Formula, Symmetry, Functional, Electron effective mass [electron masses]
Al6P5As, #156, PBEsol, 0.32
Li4BaAs2, #166, PBEsol, 0.39
ordered HfSe2Br0.5Cl1.5, #1, rVV10, 0.82
Al5PBi2Sb2, Imm2, TPSS, 0.09